First-principles data

| compound | symmetry | method | remark | formation energy [eV per atom] |
|---|---|---|---|---|
| Al2W3Ti3C4 | P-3m1 | GGA-PBEsol | doubtful: it includes the strain energy of another functional's geometry | -0.6 |